Computed values

Calculations on Sb(Sn) in a sheet of TiSnSe4 (16.7% Sb) with r²SCAN yield a D(E) averaged from about 0.4 eV below to about 0.4 eV above EF of 0.207 states/eV per atom.
Calculations on hexagonal close-packed Zr with PBEsol+SOC yield a D(E) averaged from about 0.4 eV below to about 0.4 eV above EF of 1.229 states/eV per atom.
With LDA, we obtain for Co2NiSi6 (space group P-3m1) a D(E) averaged from about 0.4 eV below to about 0.4 eV above EF of 0.251 states/eV per atom.
With r2SCAN+D3(BJ), we obtain for PtCuAl4 (space group R-3m) a D(E) averaged from about 0.4 eV below to about 0.4 eV above EF of 0.331 states/eV per atom.
Calculations on Hf(Zr) (site 2 of 3) in Zr3WMo2N6 (space group R3) (11.1% Hf) with PBE yield a D(E) averaged from about 0.4 eV below to about 0.4 eV above EF of 0.260 states/eV per atom.
Calculations on Vac(Ti)^0 (site 1 of 2) in HfTi4N5 (space group R-3m) (40-atom cell) with PBEsol yield a D(E) averaged from about 0.4 eV below to about 0.4 eV above EF of 0.367 states/eV per atom.
With LDA, we obtain for SnSiGe2 (space group R3m) a D(E) averaged from about 0.4 eV below to about 0.4 eV above EF of 0.078 states/eV per atom.
With LDA, we obtain for Ta(Hf) in HfNbC2 (space group P4/mmm) (1 in 8) a D(E) averaged from about 0.4 eV below to about 0.4 eV above EF of 0.295 states/eV per atom.
With PBE, we obtain for ZrTiInC (space group P-6m2) a D(E) averaged from about 0.4 eV below to about 0.4 eV above EF of 0.359 states/eV per atom.
Calculations on Pb(Ti) (next to 2 C and 4 N) in Ti2CN (space group Pmmn) (6.25% Pb) with r²SCAN yield a D(E) averaged from about 0.4 eV below to about 0.4 eV above EF of 0.303 states/eV per atom.
With PBEsol, we obtain for Na3TlTe3 (space group Pm-3m) (remark: doubtful) a D(E) averaged from about 0.4 eV below to about 0.4 eV above EF of 0.474 states/eV per atom.
Calculations on Al(Sn) in rocksalt SnP (space group Fm-3m) (1 in 16) with AM05 yield a D(E) averaged from about 0.4 eV below to about 0.4 eV above EF of 0.325 states/eV per atom.
Calculations on CoPtCu (space group P3m1) with PBE yield a D(E) averaged from about 0.4 eV below to about 0.4 eV above EF of 0.953 states/eV per atom, an electron spin polarization in an energy window around EF of -62.49 % and a maximum local spin moment of 1.743 μ_B.
Calculations on Sn substituting for Zn (next to 8 Al and 4 Zn) in Zn3Al5 (space group P2/m) (1 in 12) with r²SCAN (remark: doubtful: the k-mesh, or the interpolation on it, may be too coarse) yield a D(E) averaged from about 0.4 eV below to about 0.4 eV above EF of 0.317 states/eV per atom.
Calculations on Hf4ZrC5 (space group R-3m) with PBE yield a D(E) averaged from about 0.4 eV below to about 0.4 eV above EF of 0.152 states/eV per atom.
Calculations on SnWTe4 (space group P-6m2) with LDA yield a D(E) averaged from about 0.4 eV below to about 0.4 eV above EF of 0.371 states/eV per atom.
With PBE, we obtain for Si6CGe5 (space group Cm) a D(E) averaged from about 0.4 eV below to about 0.4 eV above EF of 0.084 states/eV per atom.
With LDA, we obtain for AlIn (space group P4/mmm) a D(E) averaged from about 0.4 eV below to about 0.4 eV above EF of 0.428 states/eV per atom.
With SCAN, we obtain for O(N) (site 4 of 4) in Ta3Nb3C2N4 (space group Pm) (25% O) a D(E) averaged from about 0.4 eV below to about 0.4 eV above EF of 0.131 states/eV per atom.
Calculations on Vac(Zr)^0 in cubic Laves phase ZrMo2 (24-atom cell) with r2SCAN+rVV10 yield a D(E) averaged from about 0.4 eV below to about 0.4 eV above EF of 0.789 states/eV per atom.
With r²SCAN, we obtain for Sn2Te2SSe (space group Cm) a D(E) averaged from about 0.4 eV below to about 0.4 eV above EF of 0.313 states/eV per atom.
Calculations on TaW2MoN4 (space group P-3m1) with rVV10 yield a D(E) averaged from about 0.4 eV below to about 0.4 eV above EF of 0.425 states/eV per atom.
Calculations on P(Ge) (next to 1 Ge and 3 Sn) in SnSi2Ge3 (space group P3m1) (1 in 12) with r²SCAN (remark: doubtful) yield a D(E) averaged from about 0.4 eV below to about 0.4 eV above EF of 0.164 states/eV per atom.
Calculations on Ga(Sn) (site 1 of 2) in Sn2Si3C2Ge3 (space group P1) (1 in 6) with r2SCAN+SOC yield a D(E) averaged from about 0.4 eV below to about 0.4 eV above EF of 0.086 states/eV per atom.
With PBE, we obtain for Vac(Be)^0 (8-fold site) in Be5Hf (space group P6/mmm) (54-atom cell) a D(E) averaged from about 0.4 eV below to about 0.4 eV above EF of 0.269 states/eV per atom.
With PBE, we obtain for a neutral Ge vacancy (site 3 of 5) in Ge5Sn (space group P3m1) (24-atom cell) a D(E) averaged from about 0.4 eV below to about 0.4 eV above EF of 0.266 states/eV per atom.
Calculations on CdSnGe2Te2 (space group R3m) with rev-vdW-DF2 yield a D(E) averaged from about 0.4 eV below to about 0.4 eV above EF of 0.285 states/eV per atom.
With vdW-DF, we obtain for HfTa2NbC4 (space group C2/m) a D(E) averaged from about 0.4 eV below to about 0.4 eV above EF of 0.310 states/eV per atom.
With r²SCAN, we obtain for Ti2NbCo8Al (space group Pmm2) (remark: doubtful) a D(E) averaged from about 0.4 eV below to about 0.4 eV above EF of 0.980 states/eV per atom, an electron spin polarization in an energy window around EF of -27.02 % and a maximum local spin moment of 1.417 μ_B.
With BLYP, we obtain for Ti(Zr)^0 in Hf2ZrTiN4 (space group C2/m) (32-atom cell) a D(E) averaged from about 0.4 eV below to about 0.4 eV above EF of 0.399 states/eV per atom.
With LDA (VWN), we obtain for Cl(S) (next to 3 Zr) in ZrWS2Se2 (space group P3m1) (25% Cl) a D(E) averaged from about 0.4 eV below to about 0.4 eV above EF of 0.332 states/eV per atom.
With SCAN, we obtain for H(i)^0 in face-centered cubic Ru (27-atom cell) a D(E) averaged from about 0.4 eV below to about 0.4 eV above EF of 0.925 states/eV per atom.